Within r2SCAN-L, Sn2GeC5 (space group P3m1) is found to have a volume of 12.8 Å³/atom.

Within MACE-MPA-0 (machine-learned potential), GeSiC (space group P3m1) (-1% uniaxial strain along [0001]) is found to have a volume of 14.0 Å³/atom.

Ti4RuPd (space group P4/mmm) was studied in PET-OMat-S (machine-learned potential), where its bulk modulus equals 146 GPa.

Within PBEsol, AuSnAs (space group P3m1) is found to have a bulk modulus of 82 GPa.